Computed values

[HSE06 on r²SCAN geometries] amorphous InGaZnO4 (cooled at 3 K/ps), O atom (bonded to 2 In, 1 Ga and 1 Zn; 3.48 Å from the defect) at an O vacancy holding one H (charge +1; as H on metal; the missing O was bonded to 2 Ga and 1 Zn; nearest metals Ga at 1.8 Å, Ga at 2.0 Å, Zn at 2.7 Å, Zn at 2.9 Å and Zn at 3.2 Å) (remark: such values missed their lab check; a learned potential made the glass; the sign means little, as η is near 1): quadrupole coupling C_Q of ¹⁷O = 2.27 MHz
[rev-vdW-DF2] SiCl2SiCl3(ads) on Si-terminated TiSi2(111), C54 phase: net Bader charge on the adsorbate = -0.55 e, work function change on adsorption (one adsorbate per 1.36 nm²) = 0.69 eV, highest harmonic wavenumber of the adsorbate = 556 cm-1
[ωB97M-V//ωB97X-D3(BJ)] gas-phase dissociation HfCp(OH)⁻ → Hf(OH) + Cp⁻ (remark: not checked against measurements): dissociation energy at 0 K = 2.72 eV
[r²SCAN+rVV10] WCl6 on a Si(100)-(2×1) slab whose dimer atoms each carry one Cl, non-dissociative adsorption, θ = 0.85 nm⁻²: shortest nonbonded distance from adsorbate Cl to surface Cl = 3.50 Å, largest change in W-Cl bond length on adsorption = 0.002 Å
[ωB97M-V/SMD//B3LYP-D4] wet-chemical oxidation of the Si-H bond in Si(OH)3-H with aqueous PAA (peracetic acid), alternative path (not the lowest found) via multi-step oxidation, 3 extra explicit waters, 1 M etchant (remark: this method missed its lab check): Gibbs energy barrier at 25 °C (largest rise from the reactants or any minimum reached first) = 103.2 kJ/mol
[r²SCAN + spin-orbit coupling + Boltzmann transport with a constant mean free path] Re3P4 in #12, r2SCAN-relaxed structure, b < c < a (remark: the same calculation in r2SCAN missed its lab check; the mean Hall coefficient's sign depends on the scattering that is assumed; so anisotropic that a polycrystal's value can lie far from the mean): ordinary weak-field Hall coefficient at 295 K (negative if electron-like) (averaged over directions) = 0.045 ×10⁻¹⁰ m³/C
[DFT (r2SCAN)] amorphous In-Ga-Zn oxide (In:Ga:Zn = 1:1:4), Zn atom (bonded to 4 O; 2.62 Å from the defect) at interstitial H (charge -1; as H on metal; nearest metals Zn at 1.7 Å, Zn at 1.8 Å, Zn at 2.4 Å, Zn at 2.6 Å and Zn at 2.6 Å) (remark: not checked against measurements; a learned potential made the glass; usually not the lowest form at this charge; without the cell's charged background, about 0.2 eV higher per unit of positive charge; with the core hole its sign may differ): initial-state Zn 1s binding-energy shift (relative to its element's mean in the defect-free film) = -0.06 eV, initial-state Zn 1s binding-energy shift (relative to the same atom without the defect) = -0.01 eV
[rev-vdW-DF2] SiH3(NMe2) adsorbed on Mo(110), with half a layer of O in threefold hollows (2×1), non-dissociative adsorption, θ = 0.89 nm⁻² (remark: not checked against measurements; at best metastable, as a reacted form is lower in r2SCAN+rVV10): adsorption energy (negative if bound) = -0.91 eV
[DFT (LDA)] ilmenite-type LaGaO3, stress-free (remark: not checked against measurements; the ilmenite-type cell is probably only metastable; the ilmenite-type cell's phonons weren't tested): energy relative to the perovskite phase = 1139.2 meV per formula unit
[r²SCAN on r²SCAN+rVV10 geometries] clean Si-Co-Si trilayer-terminated CoSi2(111), intact adsorbed CO, adsorbed at a surface density of 0.91 × 10¹⁴ per cm²: work function with the adsorbate = 5.40 eV
[r²SCAN+rVV10 with HSE06 band edges] wurtzite CdS in #186, Ga_Cd defect, μ_i = μ_i(pure element) for every species (remark: not checked against measurements): formation energy with Fermi level in mid gap = -0.44 eV, most stable charge with Fermi level in mid gap = 1 e
[r²SCAN with HSE06 band edges + a polaron self-interaction correction] Si2ON2 in Cmc21, Pb on Si's site (remark: spin-orbit coupling matters here, and is left out; the host's gap may be too narrow): transition level above valence band (+1/0) = 0.42 eV, transition level below conduction band (+1/0) = 6.19 eV
[BEEF-vdW on rescaled rev-vdW-DF2 geometries] I in place of one W atom in the top plane of the W(110) surface, I relaxes off the site (remark: the same calculation in rev-vdW-DF2 missed its lab check on pure metals): substitution energy (I taken from gaseous HI minus ½ H2, W returned to solid W) = -1.06 eV, segregation energy (from the like site 4.4 Å deep, negative if this site is favored) = -6.06 eV
[r²SCAN+rVV10] Pca21-phase HfO2 doped with 6.25% La and 6.25% Y (cation-site basis) and containing 3.12% compensating O vacancies (O-site basis), no applied stress, one SQS realization with cell contents Hf28La2Y2O62: effective coordination number of La = 6.8, mean bond length of La = 2.407 Å, effective coordination number of Hf = 6.5, mean bond length of Hf = 2.126 Å, effective coordination number of Y = 6.9, mean bond length of Y = 2.289 Å
[r²SCAN-D4//ωB97X-D3(BJ)] intermediate in the gas-phase ligand metathesis NbI5 + BH3 → NbHI4 + BH2I, singlet state, old and new bonds both present (remark: not checked against measurements): enthalpy at 298 K relative to the separated reactants = -81.4 kJ/mol
[DFT (r2SCAN)] O_i point defect near the interface of a-SiO2 on a-InGaZnO4, charge-dependent bonding (+1: 1 In + 1 O, -2: 3 In), 3.0 Å within a-InGaZnO4 from interface 2 (remark: one site in one model; a metastable level in HSE06; the glass itself may hold the carrier; not converged with the cell's size; its depth differs with its charge; the same calculation in HSE06 missed its lab check): transition level above valence band of amorphous InGaZnO4 (-1/-2) = 0.64 eV
[DFT (r2SCAN)] a-InGaZnO (In:Ga:Zn = 2:1:1), 36 In atoms, quenched structure 5, no defects (remark: not checked against measurements; a learned potential made the glass): standard deviation over atoms of the initial-state In 1s shift = 0.29 eV, lowest initial-state In 1s binding-energy shift (relative to their mean) = -0.64 eV, highest initial-state In 1s binding-energy shift (relative to their mean) = 0.73 eV
[r²SCAN with half a core hole] a-InGaZnO (In:Ga:Zn = 1:3:2), O atom (neighbours Ga at 1.92 Å (which has 4 O), Ga at 1.93 Å (4 O), In at 2.14 Å (5 O); 2.51 Å from the defect) at an O vacancy (charge +2; the missing O was bonded to 1 In and 3 Ga; nearest metals Ga at 2.2 Å, In at 2.3 Å, Ga at 2.5 Å, Ga at 2.6 Å and Ga at 3.0 Å), broadening = 1 eV, energy calibrated to expt. ZnO peak (remark: such values missed their lab check; a learned potential made the glass): onset of the O K-edge absorption (where the cross-section reaches 0.25 Mb) = 531.86 eV, centroid of the O K-edge absorption (over 528 to 548 eV) = 538.58 eV, peak energy of the O K-edge absorption (1st of 4 peaks) = 533.9 eV, peak energy of the O K-edge absorption (2nd of 4 peaks) = 538.0 eV, peak energy of the O K-edge absorption (3rd of 4 peaks) = 543.7 eV, peak energy of the O K-edge absorption (4th of 4 peaks) = 546.2 eV
[harmonic transition-state theory on RPBE//rev-vdW-DF2] BH2Cl* dissociation to BH2* + Cl* at the (111) surface of iridium (remark: the barrier may be far too high, as the path may not begin at the reactant's lowest pose; further bonds break past the saddle): log10 of the forward rate constant in s⁻¹ (200 °C) = 0.4, log10 of the forward rate constant in s⁻¹ (300 °C) = 2.7, log10 of the forward rate constant in s⁻¹ (400 °C) = 4.4, log10 of the backward rate constant in s⁻¹ (300 °C, per site at unit coverages) = 2.5, log10 of the reaction probability per collision from the gas (300 °C) = -3.5
[ωB97M-V//ωB97X-D3(BJ)] gaseous ZrF(NMe2), name: (dimethylamido)fluorozirconium (remark: not checked against measurements; a ground state's spin is unsure): vertical ionization energy = 6.21 eV, adiabatic ionization energy = 6.00 eV, vertical electron affinity = 0.67 eV, adiabatic electron affinity = 0.77 eV
[r²SCAN with semicore states] a-InGaZnO (In:Ga:Zn = 1:2:1), O atom (bonded to 1 In, 1 Ga and 2 Zn at 1.91 to 2.25 Å), quenched structure 1, no defects (remark: such values missed their lab check; a learned potential made the glass): quadrupole coupling C_Q of ¹⁷O = 2.00 MHz
[PBEsol ΔSCF on HSE06 geometries] polar-face SiO2/4H-SiC interface model 3, C atom (bonded to 1 F at 1.43 Å and 3 Si at 1.89 to 1.91 Å; bonded to the added F; 0.7 Å into the 4H-SiC from the interface at the C face (000-1) of 4H-SiC) at a C dangling bond (backed by three Si) with added F (charge 0; at the interface at the C face (000-1) of 4H-SiC) in a stack (remark: atoms' shifts narrowly missed their lab check; one small model of the interface): core-level C 1s binding-energy shift (relative to the same atom without the defect) = 1.71 eV, initial-state part of the C 1s shift (relative to the same atom without the defect) = 1.75 eV, final-state (screening) part of the C 1s shift (relative to the same atom without the defect) = -0.04 eV
[transition-state theory on rev-vdW-DF2//r²SCAN+rVV10] a-Al2O3 with an OH site density of 7.2 sites/nm², MoO2Cl2 adsorbed on a full inhibitor layer of tris(dimethylamino)(methyl)silane (bound by SiMe(NMe2)3 + H* → SiC5H15N2* + C2H7N; 1.8 per nm²), lateral cell area: 1.11 nm² (remark: not checked against measurements; one patch of a glass that a learned potential made; the slab has a lower form; with estimated vibrations): Arrhenius activation energy of molecular desorption (400 °C) = 0.99 eV, log10 of the rate constant of molecular desorption in s⁻¹ (250 °C) = 8.5, log10 of the rate constant of molecular desorption in s⁻¹ (400 °C) = 10.6, log10 of the rate constant of molecular desorption in s⁻¹ (550 °C) = 11.9
[detailed balance with unit sticking on optB88-vdW//rev-vdW-DF2] CH3C(CH3)O on Si/Ti-terminated Ti5Si3(0001) (remark: the same calculation in rev-vdW-DF2 missed its lab check on binding energies; the program warned about an electronic state): log10 of the desorption rate constant in s⁻¹ (200 °C) = -10.6, log10 of the desorption rate constant in s⁻¹ (300 °C) = -5.6, log10 of the desorption rate constant in s⁻¹ (400 °C) = -2.1